Simulation summary

Compound  Space group  Theory  ΔHf [eV atom⁻¹]
Mg3Ga2Sn  P4/mmm  r²SCAN  -0.10
Na2MgHfTe4  P2/m  r2SCAN+rVV10  -1.06
MgTiB4  Immm  r²SCAN  -0.57
La2YAu  Imm2  r²SCAN  -0.40